Q: What does DFT-HSE06 give for interstitial lithium ($\mathrm{Li_{i}}$) in FeSi-type RuSi (remark: this charge state isn't settled)?
A: The distance from the Li atom to its nearest neighbour, Si (charge -1) is 2.04 Å.